First-principles data

Q: What does GGA-PBEsol give for Sc5In2N7 in I4/mmm, tetragonal (-0.75% biaxial strain in the (001) plane)?
A: The length of lattice vector a is 3.171 Å, the c is 32.05 Å, the crystallographic density D_x is 5.694 g/cm³, the nearest-neighbor distance averaged over all atoms is 2.229 Å, the smallest first-neighbour distance of indium is 2.242 Å and the longest In–neighbour distance in the first coordination sphere is 2.360 Å.

Task: estimate the GGA-PBE result for LiCuCl2 in R-3m, rhombohedral (at 12 GPa).
Answer: V/N 14.2 A^3/atom

Q: What does HSEsol give for Y3In2N5 in R-3m, rhombohedral?
A: The calculated energy gap is 2.46 eV.

Q: What does PET-MAD-S 1.6 (machine-learned potential) give for Hf2SiN4 in I-42d, tetragonal?
A: The ΔE_f is -1.63 eV atom⁻¹.